At the HSE06 level, a vacancy on the O sublattice paired with Y substituting for Al (VO–YAl) in α-aluminum oxide (in its lowest form at each charge) (remark: not checked against measurements) shows a change in formation energy at a hydrostatic volume change of -1.5% (charge 0) of 226 meV, a change in formation energy at a hydrostatic volume change of +1.5% (charge 0) of -229 meV, a change in formation energy at -2% biaxial strain in the (001) plane (charge 0) of 653 meV, a change in formation energy at +2% biaxial strain in the (001) plane (charge 0) of -671 meV, a change in formation energy at -1% strain under uniaxial stress along [100] in the most favourable orientation (charge 0) of 108 meV and a change in formation energy at +1% strain under uniaxial stress along [100] in the most favourable orientation (charge 0) of -124 meV. At the HSE06 level, substitutional F on the O site in amorphous In-Ga-O (In:Ga = 1:2) (at an O site originally bonded to Ga at 1.83 Å, In at 2.06 Å, In at 2.15 Å) (remark: a learned potential made the glass; not checked against measurements; one site in one model; one of its charges may have a lower form; it settled at another place or with other bonds; includes a lasting rearrangement of the glass) shows a transition level below conduction band (+1/-1) of -0.20 eV. According to rev-vdW-DF2, the reaction Ru(CH2CHCHCH2)(PhEt)* → Ru(cyclo[C(CHCH3)CHCHCHCHCH])(CH2CHCHCH2)* + H* on Ru(0001) (PhEt: ethylbenzene) (remark: this method missed its lab check; a bond is so stretched that an adsorbate may be little more than its pieces; the barrier may be far too high, as the path may not begin at the reactant's lowest pose) has an activation barrier from the adsorbed reactant of 0.60 eV. At the r2SCAN level, an O atom (bonded to 4 Ga; 3.78 Å from the defect) at interstitial H (charge -1; as a hydroxyl; nearest metals Ga at 2.6 Å, Ga at 2.6 Å, Ga at 2.8 Å, Ga at 3.4 Å and Zn at 3.4 Å) in amorphous indium gallium zinc oxide with an atomic ratio of In:Ga:Zn = 2:3:1 (remark: not checked against measurements; a learned potential made the glass; it may ionize in a larger cell; metals trap two of the electrons, and in HSE06 such forms are almost never as stable as charge +1; without the cell's charged background, about 0.2 eV higher per unit of positive charge; with the core hole its sign may differ) shows an initial-state O 1s binding-energy shift (relative to its element's mean in the defect-free film) of 0.19 eV and an initial-state O 1s binding-energy shift (relative to the same atom without the defect) of 0.03 eV.